compound & space group & case & functional & remark & result \\
\hline
monoclinic HfO$_{2}$ & - & B$_{i}$ center, charge +2, spin 1/2, about C1 symmetry, nucleus: O with 1 B at 1.44 Å and 3 Hf at 2.15 to 2.26 Å, 1.44 Å from the atom with the most spin & PBEsol on HSE06 geometries & this charge is never the stable one & isotropic hyperfine parameter a for ¹⁷O -26.9 MHz; ¹⁷O anisotropic HFCC A$_{aniso}$ (A∥ = A$_{iso}$ + 2A_aniso) -10.0 MHz; ¹⁷O quadrupole coupling constant -2.72 MHz; N↑ − N↓ in the atom's Voronoi cell 0.065 electrons \\
α-quartz SiO$_{2}$ & - & B$_{i}$ center, charge +2, spin 1/2, about C1 symmetry, nucleus: O with 1 B at 1.52 Å and 2 Si at 1.70 to 1.75 Å, 1.52 Å from the atom with the most spin & PBEsol on HSE06 geometries & this charge is never the stable one & isotropic hyperfine parameter a for ¹⁷O -45.9 MHz; ¹⁷O anisotropic HFCC A$_{aniso}$ (A∥ = A$_{iso}$ + 2A_aniso) -7.74 MHz; ¹⁷O quadrupole coupling constant 6.18 MHz; N↑ − N↓ in the atom's Voronoi cell 0.054 electrons \\
wurtzite ZnO & - & N$_{O}$ center, charge +1, spin 1, about C1 symmetry, nucleus: O with 4 Zn at 1.96 to 1.98 Å, 3.14 Å from the atom with the most spin & DD-PBE0 on HSE06 geometries & this charge is never the stable one & isotropic hyperfine parameter a for ¹⁷O -2.52 MHz; ¹⁷O anisotropic HFCC A$_{aniso}$ (A∥ = A$_{iso}$ + 2A_aniso) -3.13 MHz; ¹⁷O quadrupole coupling constant -0.51 MHz; N↑ − N↓ in the atom's Voronoi cell 0.032 electrons \\
α-Al$_{2}$O$_{3}$ & R$\bar{3}$c & F$_{O}$-V$_{Al}$ complex, charge -1, spin 1/2, about C1 symmetry, nucleus: O with 3 Al at 1.87 to 1.94 Å, with the most spin & r2SCAN on HSE06 geometries & in a test radical the isotropic part was over 25% off the all-electron value & isotropic hyperfine parameter a for ¹⁷O -91.9 MHz; ¹⁷O anisotropic HFCC A$_{aniso}$ (A∥ = A$_{iso}$ + 2A_aniso) -109 MHz \\
beta-Ga$_{2}$O$_{3}$ & - & P$_{O}$ center, charge +2, spin 1/2, on the O site with 3 Ga at a mean 1.91 Å, about C1 symmetry, nucleus: O with 3 Ga at 1.85 to 1.95 Å, 2.76 Å from the atom with the most spin & PBEsol on HSE06 geometries & this charge is never the stable one & isotropic hyperfine parameter a for ¹⁷O -16.3 MHz; ¹⁷O anisotropic HFCC A$_{aniso}$ (A∥ = A$_{iso}$ + 2A_aniso) -7.46 MHz; ¹⁷O quadrupole coupling constant 4.56 MHz; N↑ − N↓ in the atom's Voronoi cell 0.051 electrons \\
InGaZnO$_{4}$ & P2/m & Mg$_{Zn}$-Zn$_{Ga}$ complex, Ga and Zn ordered in rows, charge 0, spin 1/2, about C1 symmetry, nucleus: O with 1 Mg at 2.00 Å and 3 In at 2.17 to 2.18 Å, 2.85 Å from the atom with the most spin & HSE06 & - & isotropic hyperfine parameter a for ¹⁷O -2.85 MHz; ¹⁷O anisotropic HFCC A$_{aniso}$ (A∥ = A$_{iso}$ + 2A_aniso) -5.12 MHz; ¹⁷O quadrupole coupling constant 1.83 MHz; electric field gradient asymmetry parameter 0.41; N↑ − N↓ in the atom's Voronoi cell 0.027 electrons; s contribution to the site's PAW-sphere spin magnetisation 0.001 electrons \\
rutile (TiO$_{2}$) & - & W$_{Ti}$ center, charge +1, spin 1/2, about D2h symmetry, nucleus: O with 3 Ti at 1.94 to 1.96 Å, 5.44 Å from the atom with the most spin, mean of 4 alike & r2SCAN on HSE06 geometries & in a test radical the isotropic part was over 25% off the all-electron value & isotropic hyperfine parameter a for ¹⁷O -1.95 MHz; ¹⁷O anisotropic HFCC A$_{aniso}$ (A∥ = A$_{iso}$ + 2A_aniso) 0.15 MHz \\
argutite (GeO$_{2}$) & - & V$_{Ge}$ center, charge 0, spin 1, about Cs symmetry, nucleus: O with 3 Ge at 1.85 to 1.94 Å, 3.7 Å from the atom with the most spin, mean of 2 alike & PBEsol on HSE06 geometries & a lower, rearranged state exists; the state is in doubt; the ground state is unsure & isotropic hyperfine parameter a for ¹⁷O -2.41 MHz; ¹⁷O anisotropic HFCC A$_{aniso}$ (A∥ = A$_{iso}$ + 2A_aniso) -1.66 MHz; ¹⁷O quadrupole coupling constant 7.52 MHz; N↑ − N↓ in the atom's Voronoi cell 0.018 electrons \\
hexagonal La2O3 & P-3m1 & vacancy of O next to a vacancy of O, charge -3, spin 3/2, on the O site with 4 La at a mean 2.39 Å and the O site with 4 La at a mean 2.39 Å, about C2h symmetry, nucleus: O with 6 La at 2.66 to 2.77 Å, 2.77 Å from the atom with the most spin, mean of 2 alike & HSE06 & the ground state is unsure & isotropic hyperfine parameter a for ¹⁷O -1.34 MHz; ¹⁷O anisotropic HFCC A$_{aniso}$ (A∥ = A$_{iso}$ + 2A_aniso) -0.29 MHz; ¹⁷O quadrupole coupling constant 0.62 MHz; electric field gradient asymmetry parameter 0.03; N↑ − N↓ in the atom's Voronoi cell 0.025 electrons; p-orbital spin population in the atom's PAW sphere 0.002 electrons \\
wurtzite GaN & - & O$_{N}$-F$_{i}$ complex, charge +1, spin 1/2, about C1 symmetry, nucleus: O with 4 Ga at 1.94 to 2.14 Å, part of the defect, 3.91 Å from the atom with the most spin & r2SCAN on HSE06 geometries & this charge is never the stable one; in a test radical the isotropic part was over 25% off the all-electron value & isotropic hyperfine parameter a for ¹⁷O 0.32 MHz; ¹⁷O anisotropic HFCC A$_{aniso}$ (A∥ = A$_{iso}$ + 2A_aniso) -0.40 MHz \\
HfZrO$_{4}$ & Pc & Al$_{Hf}$ center, polar orthorhombic phase, Hf and Zr in alternate (001) planes, charge 0, spin 1/2, about C1 symmetry, nucleus: O with 2 Hf at 2.01 to 2.23 Å and 1 Zr at 2.17 Å, 2.67 Å from the atom with the most spin & r2SCAN on HSE06 geometries & a lower, rearranged state exists; in a test radical the isotropic part was over 25% off the all-electron value & isotropic hyperfine parameter a for ¹⁷O -14.6 MHz; ¹⁷O anisotropic HFCC A$_{aniso}$ (A∥ = A$_{iso}$ + 2A_aniso) -12.1 MHz \\
rock-salt MgO & - & V$_{Mg}$ center, charge -1, spin 1/2, about C4v symmetry, nucleus: O with 5 Mg at 2.14 to 2.22 Å, with the most spin & PBEsol on HSE06 geometries & HSE06, which gave the structure, may spread the hole too far & isotropic hyperfine parameter a for ¹⁷O -22.7 MHz; ¹⁷O anisotropic HFCC A$_{aniso}$ (A∥ = A$_{iso}$ + 2A_aniso) -66.0 MHz; ¹⁷O quadrupole coupling constant -7.61 MHz; N↑ − N↓ in the atom's Voronoi cell 0.451 electrons \\
HfSiO$_{4}$ & I4$_{1}$/amd & V$_{O}$ center, charge +1, spin 1/2, about Cs symmetry, nucleus: O with 1 Si at 1.61 Å and 2 Hf at 2.22 to 2.23 Å, 1.61 Å from the atom with the most spin & PBEsol on HSE06 geometries & this charge is never the stable one & isotropic hyperfine parameter a for ¹⁷O -47.6 MHz; ¹⁷O anisotropic HFCC A$_{aniso}$ (A∥ = A$_{iso}$ + 2A_aniso) -13.0 MHz; ¹⁷O quadrupole coupling constant 3.47 MHz; N↑ − N↓ in the atom's Voronoi cell 0.084 electrons \\
bixbyite In$_{2}$O$_{3}$ & Ia$\bar{3}$ & F$_{i}$-F$_{i}$ complex, charge -1, spin 1/2, about C1 symmetry, nucleus: O with 4 In at 2.13 to 2.20 Å, 2.67 Å from the atom with the most spin & PBEsol on HSE06 geometries & - & isotropic hyperfine parameter a for ¹⁷O -4.42 MHz; ¹⁷O anisotropic HFCC A$_{aniso}$ (A∥ = A$_{iso}$ + 2A_aniso) -15.2 MHz; ¹⁷O quadrupole coupling constant 0.49 MHz; N↑ − N↓ in the atom's Voronoi cell 0.093 electrons \\
cassiterite (SnO$_{2}$) & - & Mg$_{Sn}$ center, charge -1, spin 1/2, about Cs symmetry, nucleus: O with 2 Sn at 2.01 to 2.02 Å and 1 Mg at 2.08 Å, 2.92 Å from the atom with the most spin, mean of 2 alike & HSE06 & - & isotropic hyperfine parameter a for ¹⁷O -4.04 MHz; ¹⁷O anisotropic HFCC A$_{aniso}$ (A∥ = A$_{iso}$ + 2A_aniso) -3.98 MHz; ¹⁷O quadrupole coupling constant 5.64 MHz; electric field gradient asymmetry parameter 0.73; N↑ − N↓ in the atom's Voronoi cell 0.021 electrons; s contribution to the site's PAW-sphere spin magnetisation 0.001 electrons \\
beta-Si$_{3}$N$_{4}$ & - & O$_{i}$ center, charge -1, spin 1/2, about Cs symmetry, nucleus: O with 1 Si at 1.76 Å, part of the defect and with the most spin & r2SCAN on HSE06 geometries & this charge is never the stable one; in a test radical the isotropic part was over 25% off the all-electron value & isotropic hyperfine parameter a for ¹⁷O -90.0 MHz; ¹⁷O anisotropic HFCC A$_{aniso}$ (A∥ = A$_{iso}$ + 2A_aniso) -118 MHz \\
Si$_{2}$N$_{2}$O & Cmc2$_{1}$ & C$_{N}$-C$_{N}$ complex, charge +1, spin 1/2, about C1 symmetry, nucleus: O with 2 Si at 1.61 to 1.63 Å, 2.82 Å from the atom with the most spin & PBEsol on HSE06 geometries & this charge is never the stable one & isotropic hyperfine parameter a for ¹⁷O -0.52 MHz; ¹⁷O anisotropic HFCC A$_{aniso}$ (A∥ = A$_{iso}$ + 2A_aniso) -6.04 MHz; ¹⁷O quadrupole coupling constant -4.67 MHz; N↑ − N↓ in the atom's Voronoi cell 0.034 electrons \\
4H-SiC & - & N$_{C}$-O$_{C}$ complex, 4H polytype, charge 0, spin 1/2, on the hexagonal site of C and the quasi-cubic site of C, about Cs symmetry, nucleus: O with 2 Si at 1.66 Å, part of the defect, 2.4 Å from the atom with the most spin & DD-PBE0 on HSE06 geometries & this charge is never the stable one & isotropic hyperfine parameter a for ¹⁷O -57.1 MHz; ¹⁷O anisotropic HFCC A$_{aniso}$ (A∥ = A$_{iso}$ + 2A_aniso) -11.8 MHz; ¹⁷O quadrupole coupling constant -5.38 MHz; N↑ − N↓ in the atom's Voronoi cell 0.085 electrons \\